Computed values

According to B3LYP-D4/C-PCM with no outer waters, [Ti(C6H5O7)(OH)3]²⁻ dissolved in water (distorted octahedral, singlet, ligand bound by 1 alcohol O and 2 carboxyl O, protonated at carboxyl O; ligand, in any protonation state: citrate) has a bond length from Ti to the ligand's alcohol O of 1.979 Å, a shortest bond length from Ti to the ligand's carboxyl O of 2.131 Å, a longest bond length from Ti to the ligand's carboxyl O of 2.136 Å, a shortest bond length from Ti to hydroxide of 1.869 Å and a longest bond length from Ti to hydroxide of 1.879 Å. At the HSE06 on r2SCAN+rVV10 geometries level, wurtzite AlN with In on 8.33% of the cation sites, with the dopants confined to every second basal plane (stress-free, Al44In4N48 cell) (remark: this method missed its lab check) shows a calculated band gap (counting any defect levels) of 4.7 eV. According to ωB97X-D3(BJ), gaseous Al(nPr)Cl2⁺ (doublet, cation of: dichloro(propyl)aluminium) has a zero-point energy of 2.589 eV. At the r2SCAN+rVV10 level, the etch step (*Si)SiF3 + HF(g) + NH3(g) → *SiH + NH3(g) + SiF4(g) (HF breaking the last Si-Si back bond, with NH3 as the proton's relay; once the site has reacted with 2 HF) on H-terminated Si(110) (one H per surface Si atom) (1.25 nm² cell) (remark: its k-points omit Γ, so the gap may be too wide; may include the relief of strain in an etched pit) shows a calculated gap of the thin slab with its surface states (after the step, with any gaseous product gone) of 2.12 eV.